Zn3Ni4Ge (#12) by r²SCAN -> density 8.91 g cm⁻³, E_hull (compound itself excluded from the hull) 17 meV atom⁻¹, cohesive energy Ec 3.60 eV/atom, total density of states (TDOS) at EF 0.57 per eV per atom